α-quartz silicon dioxide (P3221), As-Al pair (As_Si–Al_Si), charge -1, spin 1/2, about C1 symmetry, nucleus: O with 1 Si at 1.61 Å and 1 As at 1.75 Å, 1.75 Å from the atom with the most spin / DD-PBE0 on HSE06 geometries (remark: this charge is never the stable one) / a_iso(¹⁷O): -27.8 MHz / oxygen-17 anisotropic hyperfine constant b, defined by A∥ = a + 2b: -7.17 MHz / CQ(¹⁷O): -7.73 MHz / spin density integrated over the atom's Voronoi cell: 0.038 electrons